Task: estimate the ωB97X-D3(BJ) result for gaseous Ti(vinyl)(NMe2)3⁺ (doublet, rearranged, cation of: tris(dimethylamido)(vinyl)titanium).
Answer: Ti-C distance (min.) 2.024 Å and Ti-N distance (min.) 1.848 Å